Computed values

Crystal  Symmetry  Case  Functional  Remark  Result
alpha-UH2O4  -  neutral missing uranium atom, 56-atom supercell, elemental reference states  r²SCAN  -  E_form 16.50 eV
Ni6Ge2Si  P-62m  substitutional copper on the nickel site (13-fold site), 1 in every 18 substituted  r²SCAN  doubtful: it relaxed to a cell whose proportions differ from the given one's by over 8%  D(E) averaged from about 0.4 eV below to about 0.4 eV above E_F 0.264 states/eV per atom
eldfellite (NaFeS2O8)  -  -  HSE06  not the ground state  calculated largest gap near E_F 3.342 eV; calculated energy of the lowest unoccupied state relative to the highest occupied state 3.342 eV; maximum local spin moment 4.218 Bohr magnetons
Zr2S (11-20)  P-3m1  7.0 Å slab  r²SCAN+SOC  -  workfunction 3.31 eV
Mg12InSn3  P4/mmm  neutral missing magnesium atom (site 5 of 5), 32-atom supercell, elemental reference states  r²SCAN+rVV10  doubtful: it includes the strain energy of another functional's geometry  E_form 0.69 eV
In5CP4  I4/m  -  GGA-PBEsol  -  formation energy 0.32 eV atom⁻¹
BeZnTe2  I-42d  substitutional boron on the zinc site, 1 in every 8 substituted  GGA-PBEsol  -  substitutional energy 3.33 eV
Ta2NbSb  P42/mmc  neutral antisite tantalum on the niobium sublattice, 32-atom supercell, elemental reference states  HSE06  doubtful: it includes the strain energy of another functional's geometry  E_form 0.26 eV
O1-nickel dioxide  P-3m1  -  r²SCANh  -  calculated largest gap near E_F 2.269 eV; calculated energy of the lowest unoccupied state relative to the highest occupied state 2.269 eV
C40 TiSi2  P6222  (0001) surface, 4.4 Å film  r²SCAN  -  E_surf 1.90 J m-2
MgSnIn4Se8  R3m  neutral Se vacancy (next to 3 In and 1 Sn), 28-atom cell, from the pure elements  GGA-PBEsol  -  E_form 0.84 eV
TiMo2Mn  F-43m  neutral antisite titanium on the manganese sublattice, 32-atom supercell, elemental reference states  PET-OMat-S (machine-learned potential)  -  E_form 0.26 eV
CdSb2  I4122  substitutional tellurium on the antimony site, 1 in every 16 substituted  GGA-PBEsol  -  D(E) averaged from about 0.4 eV below to about 0.4 eV above E_F 0.217 states/eV per atom
Au2Ag (1 0 0)  Cmcm  10.2 Å slab  r²SCAN  -  calculated energy gap 0.00 eV
ScFe3  R-3m  -  GGA-PBEsol  -  formation energy -0.20 eV atom⁻¹
MnNi3 (0001)  P63/mmc  6.1 Å slab  r²SCAN+rVV10  doubtful  D(E) averaged from about 0.2 eV below to about 0.2 eV above E_F 0.666 states/eV per atom; spin polarization around the Fermi energy -62.02 %
Mg4Ir2GeSi  P-6m2  -  r²SCAN  -  lattice parameter a 4.218 Å; c-axis length 8.797 Å
Ti3V3Pb2O  P1  -  GGA-PBEsol  -  volume per atom 15.1 A^3/atom
stannite Ag2CdGeSe4  I-42m  -  HISS+SOC  -  calculated energy gap 1.16 eV
CaHOF (0 1 0)  Pmn21  11.1 Å slab  HSE06  -  ionisation energy 7.88 eV
Ag2CuTiS4  I-42m  V substituting for Ti, 1 in 4  r²SCAN  -  substitutional energy 0.82 eV
ScIrCoIn (1 1 0)  F-43m  6.7 Å slab  vdW-DF  -  calculated energy gap 0.00 eV
Hf4BiAsP2 (11-20)  P-6m2  9.3 Å slab  SG4  -  calculated energy gap 0.00 eV
SrBe2PAs  I4mm  (100) surface, 3.7 Å film  r²SCAN  doubtful: the cells may differ in a second way, such as a distortion that only some of them made, so their differences needn't come from the stated change  calculated energy gap 1.73 eV